Computed values

Compound	Symmetry	System	Method	Remark	Result
hexagonal MoNbS₂Se₂	P6̄m2	point defect Cl_Se, x_Cl = 25%	PBE+D3(BJ)	-	lattice parameter a 3.274 Å; length of lattice vector c 12.19 Å; mean distance between the dopant and its 3 nearest neighbours 2.542 Å; per-atom volume change ΔV/V0 -1.152 %
cubic Nb	Im3̄m	(110) surface, 11.5 Å thick	GGA-PBE	-	N(E) within ~0.2 eV of EF 1.316 states/eV per atom
triclinic ordered AlAs₀.₅Sb₀.₅	P1	point defect Sb_Al× (site 2 of 6), supercell size: 24 atoms, reference: pure elements	RPBE+D3	doubtful: it includes the strain energy of another functional's geometry	formation energy E_f 1.81 eV
GaAlNAs	P3m1	neutral N vacancy (next to 1 Al and 3 Ga), 32-atom cell, from the pure elements	GGA-PBE	doubtful: it includes the strain energy of another functional's geometry	formation energy E_f 2.73 eV
ordered In₀.₇₅Ga₀.₂₅Se₀.₇₅S₀.₂₅	-	two-dimensional crystal	HSE06 hybrid DFT	-	calculated band gap 2.29 eV
trigonal MoSeTe	P3̄m1	two-dimensional crystal, 1L nanosheet	DFT-LDA	-	calculated band gap 1.35 eV
cubic SrHg	Pm3̄m	(110) surface, 5.7 Å thick	GGA-PBEsol	-	N(E) within ~0.2 eV of EF 0.756 states/eV per atom
rhombohedral ordered Hf₀.₅Zr₀.₅C	R3̄m	-	GGA-PBEsol	-	atomic volume 12.5 Å3/atom
PtNiCuAl2	P3m1	neutral Al vacancy (next to 3 Al, 3 Cu, 2 Ni and 3 Pt), 30-atom cell, from the pure elements	AM05	doubtful: it includes the strain energy of another functional's geometry	formation energy E_f 3.20 eV
SrF₂	-	(110)-oriented slab, film thickness ~8 Å	optB88-vdW	-	E_vac − E_VBM 6.76 eV
orthorhombic ordered In₀.₅Al₀.₅P₀.₂₅Sb₀.₇₅	Pmm2	-	MACE-MPA-0 (machine-learned potential)	-	G_VRH 21.99 GPa; Young's modulus (Voigt–Reuss–Hill average) 57.69 GPa
trigonal ZrNb₂Mn₈Al	P3m1	-	SevenNet-0 (machine-learned potential)	-	G_VRH 28.88 GPa; Young's modulus (Voigt–Reuss–Hill average) 82.23 GPa; elastic stiffness coefficient c11 221.0 GPa; elastic stiffness coefficient c12 160.1 GPa; elastic stiffness coefficient c13 157.6 GPa; elastic stiffness coefficient c33 228.4 GPa